Calculated properties

r2SCAN gives Zn2Pt2CuLa (space group Cccm, #66) a volume of 17.4 Å³ per atom.
PBEsol gives Hf3CO2 (space group Immm, #71) (biaxial ε∥ = -2%, (001) plane) a volume of 11.6 Å³ per atom.